{"formula": "Y₂BNBr₂", "sg": "Cm", "case": "two-dimensional structure, number of layers: 1", "xc": "PBE+D3(BJ)", "cleavage energy [J m⁻²]": 0.25}
{"formula": "Sn₃MgO₄", "sg": "I4mm", "case": "two-dimensional structure, number of layers: 1", "xc": "SevenNet-0+D3(BJ) (machine-learned potential)", "cleavage energy [J m⁻²]": 0.38}
{"formula": "δ-gallium(II) selenide", "case": "two-dimensional structure, N = 3 layers", "xc": "PBE+D3(BJ)", "cleavage energy [J m⁻²]": 0.30}
{"formula": "MoWS₃Se", "sg": "Cm", "case": "two-dimensional structure, N = 2 layers", "xc": "PET-OMAD-S+D3(BJ) (machine-learned potential)", "cleavage energy [J m⁻²]": 0.93}